According to DFT (r2SCAN), SrMgAg4In2 (R-3m) has a ⟨q$_{Bader}$⟩(Sr) of 1.40 e, a ⟨q$_{Bader}$⟩(Mg) of 1.57 e, a ⟨q$_{Bader}$⟩(Ag) of -0.75 e and a ⟨q$_{Bader}$⟩(In) of 0.02 e.
According to DFT (r2SCAN), Cu$_2$MnTiS$_4$ (#121) has a ⟨q$_{Bader}$⟩(Cu) of 0.58 e, a ⟨q$_{Bader}$⟩(Mn) of 1.23 e, a ⟨q$_{Bader}$⟩(Ti) of 1.77 e and a ⟨q$_{Bader}$⟩(S) of -1.04 e.
At the DFT (r2SCAN) level, Gd$_2$OS$_2$ (#14) shows a ⟨q$_{Bader}$⟩(Gd) of 2.02 e, a ⟨q$_{Bader}$⟩(O) of -1.38 e and a ⟨q$_{Bader}$⟩(S) of -1.33 e.
At the r2SCAN+U+rVV10 level, Fr$_3$CoO$_3$ (#11) shows a ⟨q$_{Bader}$⟩(Fr) of 0.83 e, a ⟨q$_{Bader}$⟩(Co) of 1.31 e and a ⟨q$_{Bader}$⟩(O) of -1.26 e.
At the DFT (r2SCAN) level, CoRh$_3$ (#194) shows a ⟨q$_{Bader}$⟩(Co) of 0.48 e and a ⟨q$_{Bader}$⟩(Rh) of -0.16 e.
At the DFT (r2SCAN) level, Ti$_3$PtC$_2$ (#194) shows a ⟨q$_{Bader}$⟩(Ti) of 1.68 e, a ⟨q$_{Bader}$⟩(Pt) of -1.21 e and a ⟨q$_{Bader}$⟩(C) of -1.91 e.
According to r2SCAN+rVV10, C11H13BrN2O2 (P21) has a ⟨q$_{Bader}$⟩(C) of 0.23 e, a ⟨q$_{Bader}$⟩(H) of 0.24 e, a ⟨q$_{Bader}$⟩(O) of -1.23 e, a ⟨q$_{Bader}$⟩(N) of -1.24 e and a ⟨q$_{Bader}$⟩(Br) of -0.72 e.
At the r2SCAN+rVV10 level, Ba3AsAt2 (C2/m) shows a ⟨q$_{Bader}$⟩(Ba) of 1.25 e, a ⟨q$_{Bader}$⟩(As) of -1.98 e and a ⟨q$_{Bader}$⟩(At) of -0.89 e.
According to r2SCAN+U, BaDyCo$_4$O$_7$ (#36) has a ⟨q$_{Bader}$⟩(Ba) of 1.60 e, a ⟨q$_{Bader}$⟩(Dy) of 2.21 e, a ⟨q$_{Bader}$⟩(Co) of 1.36 e and a ⟨q$_{Bader}$⟩(O) of -1.32 e.
According to r2SCAN+rVV10, TlHgBr$_3$ (#11) has a ⟨q$_{Bader}$⟩(Tl) of 0.71 e, a ⟨q$_{Bader}$⟩(Hg) of 0.72 e and a ⟨q$_{Bader}$⟩(Br) of -0.48 e.
According to DFT (r2SCAN), ScTiRh (P4/nmm) has a ⟨q$_{Bader}$⟩(Sc) of 1.09 e, a ⟨q$_{Bader}$⟩(Ti) of 0.88 e and a ⟨q$_{Bader}$⟩(Rh) of -1.85 e.
According to r2SCAN+U, AgCr$_2$O$_6$ (#2) has a ⟨q$_{Bader}$⟩(Ag) of 0.94 e, a ⟨q$_{Bader}$⟩(Cr) of 2.15 e and a ⟨q$_{Bader}$⟩(O) of -0.87 e.
At the DFT (r2SCAN) level, Mg$_2$ZnSnF$_8$ (#65) shows a ⟨q$_{Bader}$⟩(Mg) of 1.80 e, a ⟨q$_{Bader}$⟩(Zn) of 1.52 e, a ⟨q$_{Bader}$⟩(Sn) of 1.69 e and a ⟨q$_{Bader}$⟩(F) of -0.85 e.
According to DFT (r2SCAN), TiRhCuGa (#216) has a ⟨q$_{Bader}$⟩(Ti) of 1.45 e, a ⟨q$_{Bader}$⟩(Rh) of -1.28 e, a ⟨q$_{Bader}$⟩(Cu) of -0.32 e and a ⟨q$_{Bader}$⟩(Ga) of 0.15 e.
At the r2SCAN+U level, LiZn$_2$V$_3$O$_8$ (#15) shows a ⟨q$_{Bader}$⟩(Li) of 0.90 e, a ⟨q$_{Bader}$⟩(Zn) of 1.36 e, a ⟨q$_{Bader}$⟩(V) of 2.12 e and a ⟨q$_{Bader}$⟩(O) of -1.25 e.
According to DFT (r2SCAN), Cu$_6$Zn$_5$Si (#65) has a ⟨q$_{Bader}$⟩(Cu) of -0.16 e, a ⟨q$_{Bader}$⟩(Zn) of 0.20 e and a ⟨q$_{Bader}$⟩(Si) of -0.04 e.
At the r2SCAN+rVV10 level, SrCaTe$_2$ (#123) shows a ⟨q$_{Bader}$⟩(Sr) of 1.46 e, a ⟨q$_{Bader}$⟩(Ca) of 1.50 e and a ⟨q$_{Bader}$⟩(Te) of -1.48 e.
According to r2SCAN+U, CuSe$_2$O$_5$ (#60) has a ⟨q$_{Bader}$⟩(Cu) of 1.35 e, a ⟨q$_{Bader}$⟩(Se) of 2.10 e and a ⟨q$_{Bader}$⟩(O) of -1.11 e.
At the r2SCAN+rVV10 level, As$_2$TeSe$_2$ (#166) shows a ⟨q$_{Bader}$⟩(As) of 0.46 e, a ⟨q$_{Bader}$⟩(Te) of -0.21 e and a ⟨q$_{Bader}$⟩(Se) of -0.35 e.
At the DFT (r2SCAN) level, W8Ru (I4/mmm) shows a ⟨q$_{Bader}$⟩(W) of 0.09 e and a ⟨q$_{Bader}$⟩(Ru) of -0.75 e.
According to DFT (r2SCAN), NbW$_7$ (#123) has a ⟨q$_{Bader}$⟩(Nb) of 0.83 e and a ⟨q$_{Bader}$⟩(W) of -0.12 e.
At the DFT (r2SCAN) level, Na$_2$BaPbO$_4$ (#121) shows a ⟨q$_{Bader}$⟩(Na) of 0.86 e, a ⟨q$_{Bader}$⟩(Ba) of 1.57 e, a ⟨q$_{Bader}$⟩(Pb) of 1.85 e and a ⟨q$_{Bader}$⟩(O) of -1.28 e.
According to r2SCAN+rVV10, C13H13ClN4O (P-1) has a ⟨q$_{Bader}$⟩(C) of 0.39 e, a ⟨q$_{Bader}$⟩(H) of 0.12 e, a ⟨q$_{Bader}$⟩(O) of -1.20 e, a ⟨q$_{Bader}$⟩(N) of -1.30 e and a ⟨q$_{Bader}$⟩(Cl) of -0.22 e.
According to r2SCAN+rVV10, UH4C8O6 (P-1) has a ⟨q$_{Bader}$⟩(U) of 3.11 e, a ⟨q$_{Bader}$⟩(H) of 0.10 e, a ⟨q$_{Bader}$⟩(C) of 0.41 e and a ⟨q$_{Bader}$⟩(O) of -1.13 e.